[r2SCAN-D4/SMD//B3LYP-D4] Ge–Ge oxidation by H2SO5(aq) in the Ge(GeH3)(OH)2-GeH3 cluster model of Ge, +3 explicit H2O, [preassociated etchant] = 1 M, stepwise oxidation (remark: this method missed its lab check; no saddle was found, so a constrained structure stands in for it): ΔG‡(TS1) vs. separated reactants (Ge–O formation + H transfer, 25 °C) = 57.2 kJ/mol
[ωB97M-V/C-PCM//B3LYP-D4] the aqueous cleavage of the Si-O bond of Si(C(CH3)3)(OH)2-OSiH3 (a cluster model of a low-k film or a silane's monolayer) by water (helped by H3PO4), 3 further explicit waters, etchant at 1 mol/L, associative path (remark: this method missed its lab check; in ωB97M-V/SMD it lies below a neighboring minimum, so is no barrier from that side): Gibbs activation energy ΔG‡ of TS1 measured from the separate reactants (2 H transfers with formation of the Si-O bond, 25 °C) = 114.2 kJ/mol
[ωB97M-V/SMD//B3LYP-D4] acid hydrolysis of the Si–N bond in the silicon nitride cluster model Si(NHSiH3)(NH2)2-NH2 by H3O⁺ in aqueous solution, explicit solvation by 3 further H2O, 1 mol dm⁻³ etchant, by an associative mechanism (remark: this method missed its lab check): ΔG_TS1 relative to the sum of the isolated reactants (Si–O bond making, T = 25 °C) = -8.1 kJ/mol, Gibbs free energy at 25 °C of adduct intermediate Int1 referenced to the infinitely separated reactants = -20.1 kJ/mol, G(INT2, adduct) − G(separated reactants) at 25 °C = -8.1 kJ/mol, relative Gibbs energy of intermediate 3 (adduct, 25 °C, separated reactants = 0) = 3.4 kJ/mol, ΔG of adduct intermediate IM4 with respect to the separate reactants at 25 °C = -74.0 kJ/mol
[PBE0-D3(BJ)/SMD//B3LYP-D4] aqueous-phase oxidation of SiF3-H at the Si-H bond by the ClO⁻ anion, 3 additional explicit water molecules, 1 M etchant, stepwise oxidation (remark: this method missed its lab check; no saddle was found, so a constrained structure stands in for it): ΔG_TS1 relative to the sum of the isolated reactants (Si–O bond making, T = 25 °C) = 31.9 kJ/mol
[ωB97M-V/C-PCM//B3LYP-D4] Si-O hydrolysis step in acidic wet etching of SiO2 (modeled by the Si(OSiH3)(OH)2-OSiH3 cluster) with aqueous H3O⁺, with 1 more explicit water and 1 M etchant, adduct-forming associative path (remark: this method missed its lab check; in ωB97M-V/SMD it lies below a neighboring minimum, so is no barrier from that side; with so few waters the separated reactants lie too high, so the etchant seems too reactive): ΔG‡(TS1) vs. separated reactants (Si–O formation + H transfer, 25 °C) = 71.8 kJ/mol